First-principles data

| formula | symmetry | case | functional | shortest B-Ti interatomic distance [angstrom] | distance from B to the nearest ideal C lattice site (vacant) [angstrom] |
|---|---|---|---|---|---|
| CNTi<sub>2</sub> | #141 | B trapped at a vacancy of C, B at a site neighboring 6 Ti | r²SCAN | 2.16 | 0.00 |